First-principles data

orthorhombic Mo2C (molybdenum hemicarbide) [#60], lithium on the molybdenum site (LiMo) by RPBE on r2SCAN geometries (remark: not checked against measurements) => dissolution energy of Li with elemental bulk Li and Mo as reference states 0.70 eV
one additional Ga atom in a low-density amorphous SiO2 network, total cell charge 0, mean over cells of the lowest-energy site by HSE06 on r2SCAN geometries (remark: not checked against measurements; the glass is a bond-switching model) => solution energy relative to a free gallium atom -0.11 eV
orthorhombic ZrSi2 (zirconium disilicide) [#63], potassium on the zirconium site (KZr) by optB86b-vdW on r2SCAN geometries (remark: not checked against measurements) => dissolution energy of K with elemental bulk K and Zr as reference states 4.72 eV
an extra Zn atom in amorphous WO3, charge +2, Fermi level at mid-gap, mean over cells' lowest sites by r2SCAN+rVV10 on r2SCAN geometries (remark: not checked against measurements; a learned potential made the glass; the glass settled further in some cells) => E_sol (ref. bulk Zn) -3.84 eV, solution energy relative to a free zinc atom -5.52 eV
orthorhombic RhSi (rhodium monosilicide) [#62], iron on the silicon site (FeSi), rich limits from the elemental reference phases or the onset of spontaneous vacancy formation, neglecting secondary compound phases by r²SCAN (remark: not checked against measurements) => dissolution energy of Fe from bulk Fe (Rh-rich) 0.87 eV, dissolution energy of Fe from bulk Fe (Si-rich) 2.57 eV
cubic Mo3Si (trimolybdenum silicide) [#223], cobalt on the molybdenum site (CoMo), rich limits from the elemental reference phases or the onset of spontaneous vacancy formation, neglecting secondary compound phases by RPBE on r2SCAN geometries (remark: not checked against measurements) => dissolution energy of Co from bulk Co (Mo-rich) 1.06 eV, dissolution energy of Co from bulk Co (Si-rich) 0.65 eV
additional hafnium atom in the amorphous Si3N4 matrix, total charge +2, EF halfway between the band edges, sample mean over cells with the metal at each cell's lowest-energy site by r²SCAN (remark: not checked against measurements; a learned potential made the glass; the guest binds to a flaw of the glass in some cells) => E_sol (ref. bulk Hf) 0.49 eV, solution energy relative to a free hafnium atom -5.88 eV
cubic ScAl [#221], rhenium on the aluminum site (ReAl), rich limits from the elemental reference phases or the onset of spontaneous vacancy formation, neglecting secondary compound phases by PBEsol on r2SCAN geometries (remark: not checked against measurements) => dissolution energy of Re from bulk Re (Sc-rich) -0.96 eV, dissolution energy of Re from bulk Re (Al-rich) -0.03 eV
interstitial Sb in organosilicate glass (SiCOH), CH3/Si = 1/3, total cell charge 0, mean over cells of the lowest-energy site by r²SCAN (remark: not checked against measurements; the glass is a bond-switching model) => E_sol (ref. bulk Sb) 2.06 eV, solution energy relative to a free antimony atom -0.48 eV
cubic AuAl2 (gold dialuminide) [#225], tungsten on the aluminum site (WAl) by RPBE on r2SCAN geometries (remark: not checked against measurements) => dissolution energy of W with elemental bulk W and Al as reference states 3.24 eV
cubic IrAl [#221], vanadium on the aluminum site by PBEsol on r2SCAN geometries (remark: not checked against measurements) => dissolution energy of V with elemental bulk V and Al as reference states 1.69 eV
hexagonal Ti5Si3 (pentatitanium trisilicide) [#193], calcium on the titanium site (CaTi), energetically preferred site among the inequivalent ones by RPBE on r2SCAN geometries (remark: not checked against measurements) => dissolution energy of Ca with elemental bulk Ca and Ti as reference states 1.98 eV